Simulation summary

- clean Cu(111), bis(ethylcyclopentadienyl)ruthenium adsorbed on a full inhibitor layer of butylsilane (bound by SiH3(nBu) → SiC4H11* + ½ H2; 6.1 per nm²), less one molecule per cell,, 1.48 nm² cell, gas at 10 Pa: transition-state theory on r2SCAN+rVV10 (remark: not checked against measurements; with estimated vibrations) log10 of the equilibrium fractional coverage by the intact molecule, ignoring reactions (250 °C) -7.0
- clean Ru(0001), tricarbonyl(trimethylenemethane)ruthenium adsorbed on a full inhibitor layer of FC6H4NH2 (bound by FC6H4NH2 → C6H5NF* + ½ H2; 2.5 per nm²), 1.57 nm² cell, gas at 10 Pa: transition-state theory on optB88-vdW//r2SCAN+rVV10 (remark: not checked against measurements; with estimated vibrations) log10 of the equilibrium fractional coverage by the intact molecule, ignoring reactions (250 °C) -6.8
- clean W(110), MoF6 adsorbed on a full inhibitor layer of butanal (bound by butanal → C4H7O* + ½ H2; 4.0 per nm²), less one molecule per cell,, 1.48 nm² cell, gas at 10 Pa: transition-state theory on r2SCAN+rVV10 (remark: not checked against measurements; with estimated vibrations) log10 of the equilibrium fractional coverage by the intact molecule, ignoring reactions (400 °C) 0.0
- bare TiN(100), bis(ethylcyclopentadienyl)ruthenium adsorbed on a full inhibitor layer of pentanenitrile (bound by BuCN → C5H8N* + ½ H2; 2.8 per nm²), less one molecule per cell,, 1.78 nm² cell, gas at 10 Pa: transition-state theory on r2SCAN+rVV10 (remark: not checked against measurements; its electronic state is in doubt; with estimated vibrations) log10 of the equilibrium fractional coverage by the intact molecule, ignoring reactions (250 °C) -1.6
- Cl-covered m-HfO<sub>2</sub>(-111) (terminal: 2.3 nm⁻², bridging: 6.9 nm⁻²), tetrakis(dimethylamido)hafnium adsorbed, 1.31 nm² cell, gas at 10 Pa: transition-state theory on rev-vdW-DF2//r2SCAN+rVV10 (remark: not checked against measurements; includes the strain of a crowded layer) log10 of the equilibrium fractional coverage by the intact molecule, ignoring reactions (250 °C) -10.1
- a-SiO<sub>2</sub> (4.1 OH/nm²), HfCl4 adsorbed on a full inhibitor layer of (tert-butyl)(dimethylamino)dimethylsilane (bound by SiMe2(tBu)(NMe2) + H* → SiC6H15* + C2H7N; 2.1 per nm²), less one molecule per cell,, 1.45 nm² cell, gas at 10 Pa: transition-state theory on r2SCAN+rVV10 (remark: not checked against measurements; one patch of a glass that a learned potential made; the slab has a lower form; with estimated vibrations) log10 of the equilibrium fractional coverage by the intact molecule, ignoring reactions (250 °C) -2.8